DFT results

At the r2SCAN meta-GGA level, a Ga atom (bonded to 4 O; 3.29 Å from the defect) at an O vacancy (charge 0; the missing O was bonded to 1 In, 1 Ga and 1 Zn; nearest metals Ga at 1.5 Å, Zn at 1.7 Å, In at 2.1 Å, Ga at 2.8 Å and Ga at 3.3 Å) in reduced-density amorphous InGaZnO4 (ρ = 5.53 g cm⁻³) (remark: such values missed their lab check; a learned potential made the glass) shows a ⁷¹Ga C_Q of 13.8 MHz and a η_Q of 0.34.